First-principles data

LAK gives BeAg2SiTe2Se2 in C2 (remark: doubtful) a hole effective mass (harmonic mean over directions) of 0.868 m_e.